DFT results

Compound & Symmetry & System & Method & Result \\
\hline
Co5Ni2 & - & thin film exposing the (001) face, t_film ≈ 11 Å, surface ∥ parent {210}_cubic, outermost Co → Ru & r2SCAN & magnetic moment 1.59 μB/atom \\
ordered K0.5Na0.5TlO & Cm & - & SOGGA & mean electronic relative permittivity 5.339; long-wavelength refractive index (mean over directions) 2.311 \\
khatyrkite (Al2Cu) & - & substitutional Ta impurity at the Cu site, x_Ta = 6.25% & HSE06 & density of states within about 0.4 eV of the Fermi level 0.298 states/eV per atom \\
tungstenite (tungsten(IV) sulfide) & P63/mmc & isolated sheet, 3 monolayers & r²SCAN+rVV10 & hole mass (harmonic mean over directions) 0.735 m_e \\